First-principles data

r²SCAN with semicore states predicts that a Zn atom (bonded to 5 O at 1.99 to 2.17 Å) in gallium zinc oxide (amorphous, 2 Ga per 1 Zn) (defect-free, melt-quenched sample 2) (remark: such values missed their lab check; a learned potential made the glass; the sign means little, as η is near 1) has a quadrupole coupling C_Q of ⁶⁷Zn of -15.6 MHz.
DFT-r2SCAN gives a Zn atom (neighbours O at 1.95, 1.96, 2.00 and 2.08 Å; nearest metal Zn at 2.97 Å; 2.32 Å from the defect) at interstitial H (charge +1; as a hydroxyl; nearest metals Zn at 2.3 Å, Zn at 2.3 Å, In at 2.6 Å, In at 2.9 Å and In at 3.0 Å) in amorphous In-Ga-Zn oxide (In:Ga:Zn = 3:1:2) (remark: such values missed their lab check; a learned potential made the glass) a quadrupole coupling C_Q of ⁶⁷Zn of 27.6 MHz and a field-gradient asymmetry η of 0.19.
LAK on r²SCAN geometries predicts that a Zn atom (bonded to 3 O; 3.52 Å from the defect) at interstitial H (charge +1; as a hydroxyl; nearest metals Zn at 2.5 Å, In at 2.6 Å, Zn at 2.6 Å, In at 2.8 Å and In at 3.0 Å) in low-density amorphous InGaZnO4 (4.75 g/cm³) (remark: such values missed their lab check; a learned potential made the glass) has a quadrupole coupling C_Q of ⁶⁷Zn of -46.7 MHz.
LAK on r²SCAN geometries gives a Zn atom (bonded to 4 O; 3.84 Å from the defect) at an O vacancy holding two H (charge 0; as two H on metals; the missing O was bonded to 1 Ga and 2 Zn; nearest metals Zn at 1.8 Å, Zn at 1.9 Å, Ga at 2.4 Å, Zn at 3.3 Å and Ga at 3.3 Å) in amorphous In-Ga-Zn oxide (In:Ga:Zn = 1:1:4) (remark: such values missed their lab check; a learned potential made the glass) a quadrupole coupling C_Q of ⁶⁷Zn of 16.6 MHz.
HSE06 on r²SCAN geometries predicts that a Zn atom (bonded to 4 O; 3.12 Å from the defect) at an O vacancy (charge 0; the missing O was bonded to 2 In and 1 Ga; nearest metals In at 2.0 Å, In at 2.4 Å, Ga at 2.6 Å, Zn at 3.1 Å and In at 3.8 Å) in amorphous In-Ga-Zn oxide (In:Ga:Zn = 1:1:2) (remark: such values missed their lab check; a learned potential made the glass) has a quadrupole coupling C_Q of ⁶⁷Zn of -22.9 MHz.
DFT-r2SCAN predicts that a Zn atom (bonded to 3 O; to 4 O without the defect; 2.99 Å from the defect) at interstitial H (charge +1; as a hydroxyl; nearest metals Zn at 2.3 Å, Ga at 2.4 Å, Zn at 2.9 Å, Zn at 3.0 Å and In at 3.0 Å) in amorphous In-Ga-Zn-O (In:Ga:Zn = 2:1:1) (remark: such values missed their lab check; a learned potential made the glass; the structure isn't a minimum in HSE06) has a quadrupole coupling C_Q of ⁶⁷Zn of 40.1 MHz and a field-gradient asymmetry η of 0.46.
HSE06 on r²SCAN geometries predicts that a Zn atom (bonded to 5 O; to 4 O without the defect; 2.46 Å from the defect) at interstitial H (charge -1; as a hydroxyl; nearest metals Zn at 2.5 Å, Ga at 2.5 Å, In at 2.6 Å, Zn at 2.6 Å and Zn at 2.9 Å) in amorphous In-Ga-Zn oxide (In:Ga:Zn = 1:3:6) (remark: such values missed their lab check; a learned potential made the glass; metals trap two of the electrons, and in HSE06 such forms are almost never as stable as charge +1; includes a lasting rearrangement of the glass) has a quadrupole coupling C_Q of ⁶⁷Zn of -8.3 MHz.
DFT-r2SCAN gives a Zn atom (bonded to 5 O; 2.48 Å from the defect) at interstitial H (charge -1; as a hydroxyl; nearest metals Ga at 2.4 Å, Zn at 2.5 Å, Zn at 2.5 Å, In at 2.6 Å and Ga at 2.8 Å) in amorphous In-Ga-Zn-O (In:Ga:Zn = 1:2:1) (remark: such values missed their lab check; a learned potential made the glass; metals trap two of the electrons, and in HSE06 such forms are almost never as stable as charge +1; the sign means little, as η is near 1) a quadrupole coupling C_Q of ⁶⁷Zn of -22.1 MHz and a field-gradient asymmetry η of 0.92.